{"compound": "amorphous InGaZnO4 (cooled at 270 K/ps)", "system": "O atom (bonded to 2 In, 1 Ga and 1 Zn; 3.34 Å from the defect) at an O vacancy (charge 0; the missing O was bonded to 3 In and 1 Ga; nearest metals In at 1.5 Å, In at 2.1 Å, In at 2.4 Å, Ga at 2.8 Å and In at 3.7 Å)", "method": "LAK on r2SCAN geometries", "remark": "such values missed their lab check; a learned potential made the glass", "¹⁷O quadrupolar coupling constant C_Q [MHz]": 3.17}